DFT results

| Crystal | System | Theory | Remark | Longitudinal sound speed along c at open circuit [km/s] |
|---|---|---|---|---|
| wurtzite AlN doped with 4.17% B on the cation sites | (0001)-oriented film at +2% biaxial strain, single Al$_{46}$B$_{2}$N$_{48}$ special quasirandom structure | r2SCAN+rVV10 | not checked against measurements | 10.81 |